Computed values

reaction Cu(P(CH3)3)(acac)* → Cu(CH3C(O)CHC(CH2)O)(P(CH3)3)* + H* on Al-terminated θ-CuAl2(001) precovered with 16.4 H per nm², 1.83 nm² cell, acac: acetylacetonate; rev-vdW-DF2 (remark: this method missed its lab check on clean surfaces' barriers; the surface itself rearranges; the layer rearranges into a higher form than its reference, and a lower one may exist; may include a further rebuilding of the surface; a lower path, on which other bonds change too, may exist; the clean surface was searched harder than the layer); change in apparent activation energy relative to the clean surface, both measured from the gas phase 1.86 eV
Mn adatom at a close-packed V(110) step; transition-state theory on RPBE with PBEsol's prefactor (remark: the same calculation in r2SCAN+rVV10 missed its lab check on barriers; functionals disagree on its spin); Γ_hop per path on the terrace at 25 °C 3.7e+09 s⁻¹; Γ_hop per path on the terrace at 100 °C 1.3e+10 s⁻¹; Γ_hop per path on the terrace at 250 °C 5.8e+10 s⁻¹
reaction Ti(N(CH3)2)3(Cp)* + H* → Ti(N(CH3)2)3* + CpH* on Si-terminated C54-TiSi2(111) precovered with 13.2 H per nm², surface cell area 1.82 nm²; optB88-vdW//rev-vdW-DF2 (remark: the same calculation in rev-vdW-DF2 missed its lab check on clean surfaces' barriers; the surface itself rearranges; the layer rearranges into a lower form than its reference; the layer has a lower arrangement that the search missed; the search may have missed a lower arrangement of the layer; may include a further rebuilding of the surface; the barrier may be too low, as DFT didn't follow the whole path; only an estimate, as no saddle converged); ΔE‡ from the separately adsorbed reactants 1.40 eV
initially bare Si(100), with buckled dimers (p(2×2)), after adding 13.5 F per nm², one impact of a neutral 25 eV Kr atom, incident along the normal, on a line that passes 0.72 Å from F 1.0 Å above the top and 1.81 Å from Si 0.2 Å below the top, slab at 0 K; r2SCAN molecular dynamics (remark: not checked against measurements; the total energy wasn't well conserved; one trajectory, not a mean); kinetic energy of the reflected krypton atom 2.11 eV; kinetic energy of reflected krypton normalised to its impact energy (E/E0) 8.4 %
dititanium nitride (Ti₂N) (space group #136), cleavage fracture on (001) planes, anti-rutile-type structure, cut between atomic planes 1.51 Å apart, with Ti and N outermost on both sides; DFT-r2SCAN (remark: not checked against measurements; r2SCAN probably overstates the clean faces' magnetism); relaxed cleavage energy (sum over both faces, 1×1 cell) 5.76 J m⁻²; ideal work of separation W_sep to create two unrelaxed surfaces 6.28 J m⁻²; σ_max of the rigid traction–separation curve 46.7 GPa; separation δ at maximum traction 0.6 Å; rigid decohesion energy per bond crossing the cleavage plane 2.39 eV
non-crystalline In-Zn oxide of metal composition In:Zn = 1:5, In atom (bonded to 6 O at 2.08 to 2.36 Å), quenched structure 5, no defects; r2SCAN with semicore states (remark: such values missed their lab check, which had only other elements; a learned potential made the glass); ¹¹⁵In nuclear quadrupole coupling constant (C_Q) 208 MHz
low-density amorphous InGaZnO₄ (5.24 g/cm³), O atom (bonded to 1 In and 2 Ga; 2.70 Å from the defect) at an O vacancy (charge +2; the missing O was bonded to 1 In, 1 Ga and 1 Zn; nearest metals Zn at 1.8 Å, In at 2.3 Å, Ga at 2.5 Å, Ga at 3.5 Å and In at 4.0 Å); HSE06 on r2SCAN geometries (remark: such values missed their lab check; a learned potential made the glass; includes a lasting rearrangement of the glass); ¹⁷O quadrupolar coupling constant C_Q 4.64 MHz
bare monoclinic ZrO2(-111), P atom (in Cl2P; bonded to 2 Cl, and to O of the surface) of reacted PCl3 (split into Cl2P (on O and Zr) and Cl (on Zr)), coverage 0.75 per nm²; PBEsol ΔSCF on r2SCAN+rVV10 geometries (remark: not checked against measurements; other products may be lower); P 2p3/2 XPS peak shift in binding energy, referenced to P with 3 bonded Cl neighbours in PCl₃ vapour -1.56 eV
non-crystalline In-Zn oxide of metal composition In:Zn = 1:2, Zn atom (with a share of the trapped electrons; neighbours O at 1.98, 2.02 and 2.06 Å; nearest metal In at 2.71 Å; 1.79 Å from the defect) at an O vacancy with one H 3.9 Å away (charge -1; as H on metal; the missing O was bonded to 1 In and 3 Zn; the metals nearest to the vacant site are In at 1.7 Å, Zn at 1.8 Å, In at 2.4 Å, In at 2.5 Å and Zn at 3.2 Å); HSE06 on r2SCAN geometries (remark: such values missed their lab check; a learned potential made the glass; it may ionize in a larger cell; metals trap two of the electrons, and in HSE06 such forms are almost never as stable as charge +1; includes a lasting rearrangement of the glass); electric quadrupole interaction constant C_Q(⁶⁷Zn) -13.3 MHz; asymmetry parameter of the nuclear quadrupole interaction 0.56
amorphous Ga-Zn oxide (Ga:Zn = 1:2), Zn atom (bonded to 4 O; 3.65 Å from the defect) at interstitial H (charge -1; as a hydroxyl; nearest metals Zn at 2.4 Å, Zn at 2.4 Å, Zn at 2.4 Å, Zn at 2.7 Å and Ga at 2.9 Å); DFT-r2SCAN (remark: not checked against measurements; a learned potential made the glass; it may ionize in a larger cell; metals trap two of the electrons, and in HSE06 such forms are almost never as stable as charge +1; includes a lasting rearrangement of the glass; without the cell's charged background, about 0.2 eV higher per unit of positive charge; with the core hole its sign may differ); Zn 1s XPS binding energy shift (initial-state approximation) referenced to the mean of all Zn sites in the defect-free film -0.24 eV; initial-state chemical shift of the Zn 1s XPS binding energy from the same atom's defect-free value 0.02 eV
ordered Hf₀.₅Zr₀.₅O₂ (space group #7), Y–W complex (Y_Zr–W_Hf), polar orthorhombic phase, Hf and Zr in alternate (001) planes, charge -1, spin 1, about C1 symmetry, nucleus: O with 1 W at 2.05 Å, 1 Hf at 2.14 Å and 1 Zr at 2.16 Å, 2.05 Å from the atom with the most spin; r2SCAN on HSE06 geometries; ¹⁷O quadrupole coupling constant 2.65 MHz; site spin magnetisation (Voronoi-cell integration) 0.074 electrons
rutile GeO2 (space group P42/mnm), vacancy of Ge, net spin 1 μB at charge -3 and 0 μB at charge -4; HISS; mass-weighted atomic displacement between the relaxed -3 and -4 charge states 2.41 amu^½ Å; ΔR_max between charge states -3 and -4 0.18 Å
O vacancy with 2 N in place of 2 O beside it near the interface of amorphous Al2O3 on β-Ga2O3(-201), 1.1 Å inside β-phase Ga₂O₃ from interface #1; HISS (remark: one site in one model; the defect moves or rebonds away from this site; includes a wider rearrangement of the stack; a broken-symmetry spin state; the same calculation in HSE06 missed its lab check); (+2/+1) charge transition level above the VBM of β-Ga₂O₃ 2.75 eV
N_O with added H near the a-SiO₂/a-InGaZnO₄ interface, distance from interface 1 into the amorphous InGaZnO₄: 6.5 Å; HISS (remark: one site in one model; includes a wider rearrangement of the stack; an unsure charge correction; the passivant doesn't stay bonded at the defect; not checked against measurements); energy released on binding a free H atom, with the defect in charge state +5 both before and after 4.18 eV; energy released on binding a free H atom, with the defect in charge state +4 both before and after 2.56 eV; energy released on binding a free H atom, with the defect in charge state +3 both before and after 3.07 eV; H binding energy with EF at the valence band edge of a-InGaZnO₄ (free-atom reference, positive = bound) 6.41 eV; E_bind of H (isolated-atom reference, positive = stable against loss of the atom), EF at mid-gap of amorphous InGaZnO₄ 4.64 eV
C₂H₂ on the (100) surface of iridium; RPBE//rev-vdW-DF2 (remark: the same calculation in rev-vdW-DF2 missed its lab check); adsorption energy E_ads (negative = bound) -2.96 eV; formation energy referenced to gas-phase CH₄ and H₂ 1.58 eV
InP (F-43m) with Al on 3.12% of the In sites (6.1×10²⁰ cm⁻³), periodic array of neutral dopants, at the undoped r2SCAN+rVV10 lattice, no spin-orbit coupling; DFT-r2SCAN (remark: not checked against measurements); ratio of free-carrier concentration in the host bands to dopant concentration 0.00
wurtzite zinc(II) oxide (space group #186), vacancy–S complex (V_Zn–S_O), charge -1, spin 1/2, about Cs symmetry, nucleus: S with 3 Zn at 2.30 to 2.31 Å, part of the defect and with the most spin; DFT-HSE06 (remark: this charge is never the stable one); e²Qq/h of ³³S -30.8 MHz; nuclear quadrupole coupling asymmetry η 0.02; site spin magnetisation (Voronoi-cell integration) 0.558 electrons; net s-electron spin within the atom's projector augmented-wave sphere 0.026 electrons; l = 1 component of the spin population in the atom's PAW sphere 0.353 electrons; d-orbital spin population in the atom's PAW sphere -0.001 electrons
Al_Zr defect near the interface between amorphous ZrO₂ and the amorphous Al₂O₃ beneath it, 2.7 Å into the amorphous ZrO2 from interface 1, at a site bonded to 8 O, Fermi level at the VBM of amorphous ZrO2, against fcc Al and hcp Zr; HISS (remark: one site in one model; not converged with the cell's size; a hybrid's energy for a metal is a doubtful reference; not checked against measurements); formation energy (q = -1) 6.38 eV
4H-silicon carbide (space group #186), S–B complex (S_C–B_Si), 4H polytype, charge 0, spin 1/2, on the hexagonal site of C and the hexagonal site of Si, about Cs symmetry, nucleus: Si with 4 C at 1.88 to 1.90 Å, 2.83 Å from the atom with the most spin; r2SCAN on HSE06 geometries (remark: the cell is far too small for this state; sensitive to the k-mesh); site spin magnetisation (Voronoi-cell integration) 0.049 electrons
bare InP(110), etch step (*F)(*P)(*PF)2InF2 → the surface without it + InF3(g) (InF3 leaving; once the site has reacted with 3 F2), 1.47 nm² cell; r2SCAN+rVV10 (remark: other bonds change too); zero-point contribution to ΔE_rxn to the separated products -0.04 eV
substitutional Ru on Al sites at the RhAl(110)/O-terminated α-quartz SiO₂(0001) coincidence interface, 1.25 nm² of interface per solute atom, surface cell ratio 10:6, relative rotation 0°, residual SiO₂ strain 0.9% / -1.1%; RPBE (remark: not checked against measurements; an idealized interface, with no sites tried inside the SiO2; the partner has distorted); min E_seg vs. substitutional solute in bulk RhAl (E_seg < 0: segregation favored) -0.29 eV
a-HfO₂ and a-SiO₂ between two TiN(001) electrodes (+1.7 O/nm²), Cl on O's site (2.4 Å into the amorphous HfO2 from the electrode's outer plane; nearest its centre are Cl at 0.0 Å, Hf at 2.4 Å and Hf at 2.5 Å) in a stack; PBEsol on r2SCAN geometries (remark: atoms' shifts narrowly missed their lab check; one small model of the interface; the stack has a lower, rebuilt form; includes a wider rearrangement of the stack); defect-induced Hf 4f BE shift in the initial-state approximation (one atom, 2.4 Å from the defect center) 0.10 eV; defect-induced Hf 4f BE shift in the initial-state approximation (one atom, 2.5 Å from the defect center) 0.23 eV; defect-induced O 1s BE shift in the initial-state approximation (one atom, 2.6 Å from the defect center) -0.15 eV; defect-induced Ti 2p BE shift in the initial-state approximation (one atom, 2.7 Å from the defect center) -0.29 eV; defect-induced O 1s BE shift in the initial-state approximation (one atom, 2.7 Å from the defect center) 0.12 eV; defect-induced N 1s BE shift in the initial-state approximation (one atom, 2.9 Å from the defect center) 0.05 eV
β-gallia, vacancy–S complex (V_O–S_O), first O site 3-coordinate by Ga, mean 1.91 Å, second O site 4-coordinate by Ga, mean 2.01 Å, spin-only moments 0 μB (charge +2) and 1 μB (charge +1), charge +1 in a higher-lying local minimum; DFT-r2SCAN (remark: one charge is never the lowest (negative U); one charge would lose its carrier to a band; from an extrapolated curve; such values missed their lab check); reorganisation energy λ for q = +1, starting at the q = +2 equilibrium geometry 0.58 eV; mean number of phonons emitted (Huang–Rhys factor) on relaxing in charge state +1 from the charge +2 geometry 23
molybdenum (Mo) (space group #229), brittle cleavage along a (100) sheet of Al solutes occupying Mo lattice sites, Γ_Al = 2.52 nm⁻² (1 per 4 primitive 2D cells), cell charge q = 0, cleaved between atomic planes spaced by 1.58 Å; RPBE on rescaled r2SCAN geometries (remark: not checked against measurements; may be of another magnetic state); Griffith work of fracture after relaxation (both fracture surfaces together) 5.49 J m⁻²
platinum dialuminide (PtAl₂) (space group #225), CaF2 prototype, tensile axis ∥ [110], all other σij = 0; DFT-r2SCAN (remark: past the first instability in r2SCAN); relative change in volume ΔV/V0 under 17.5% tensile strain 9.5 %
B interstitial in a-Ta₄N, largest-void insertion with ionic relaxation, mean of the per-site values; RPBE on r2SCAN geometries (remark: not checked against measurements; a learned potential made the glass); solution energy relative to bulk B -1.18 eV
Ni2Si (space group Pnma), K migration by the vacancy mechanism, on Ni's site, paired with a vacancy of Ni, axes b < a < c; DFT-r2SCAN (remark: this method missed its lab check; an upper bound); extrinsic diffusion activation energy (fixed vacancy concentration) 1.02 eV
vanadium aluminum carbide (V₂AlC) (space group #194), Sn on the vanadium site; DFT-r2SCAN (remark: not checked against measurements); heat of solution of tin (references: bulk Sn and bulk V) 4.40 eV
bixbyite indium sesquioxide (space group #206), O–Hf complex (Oᵢ–Hf_In), charge 0, spin 1/2, on the In site with 6 O at a mean 2.19 Å, about C1 symmetry, nucleus: In with 6 O at 2.13 to 2.27 Å, 3.11 Å from the atom with the most spin; DFT-HSE06 (remark: this charge is never the stable one; the isotropic part lacks core polarization); principal ¹¹⁵In hyperfine coupling constant of smallest magnitude -45.1 MHz; A(¹¹⁵In) principal value (second largest in magnitude) -45.7 MHz; largest-magnitude principal value of the ¹¹⁵In hyperfine tensor -49.3 MHz
a-In–Ga–Zn–O with cation ratio In:Ga:Zn = 2:1:2, Zn atom (bonded to 4 O; 2.74 Å from the defect) at interstitial H (charge -1; as H on metal; nearest metals In at 1.8 Å, In at 2.0 Å, Zn at 2.4 Å, Zn at 2.7 Å and In at 3.2 Å); HSE06 on r2SCAN geometries (remark: such values missed their lab check; a learned potential made the glass; usually not the lowest form at this charge); electric quadrupole interaction constant C_Q(⁶⁷Zn) -22.7 MHz
(101) surface of α-cristobalite SiO₂ with 4.9 Q³ silanols per nm², reaction O-H* + In(acac)3 → O-In(acac)2* + Hacac (first ligand exchange), 1.63 nm² supercell; r2SCAN+rVV10; ε_HOMO of the starting slab relative to the vacuum level -8.31 eV; slab ε_LUMO referenced to the vacuum level (before reaction) -1.60 eV; change in the supercell dipole moment along the outward surface normal from the pre-reaction surface to the TS 0.95 e Å; Hirshfeld charge at the TS geometry of the H atom taking part in the reaction 0.09 e
short-circuited MIM structure (insulator: wurtzite AlN(0001), electrodes: CoAl(110)), 8 cation planes thick, CsCl-type CoAl strained to fit the film, abrupt single-domain model, polarized from bottom to top, with one N vacancy in the outermost layer at the bottom interface, one per 42 Å², neutral cell, planes counted from the interface that the polarization points away from; r2SCAN+rVV10 (remark: not checked against measurements); band shift ΔE in cation layer 1 (defective minus pristine, Fermi levels aligned) -0.44 eV; band shift ΔE in cation layer 2 (defective minus pristine, Fermi levels aligned) -0.30 eV; band shift ΔE in cation layer 3 (defective minus pristine, Fermi levels aligned) -0.24 eV; band shift ΔE in cation layer 4 (defective minus pristine, Fermi levels aligned) -0.20 eV; band shift ΔE in cation layer 5 (defective minus pristine, Fermi levels aligned) -0.15 eV; band shift ΔE in cation layer 6 (defective minus pristine, Fermi levels aligned) -0.11 eV